DFT results

With r²SCAN+rVV10, we obtain for HgReO₃ [Pn3̄] a ρ_calc of 10.43 g/cm³, an energy above the convex hull of competing phases of 251 meV atom⁻¹, a cohesive energy of 4.63 eV atom⁻¹ and an electronic DOS g(EF) of 0.51 per eV per atom.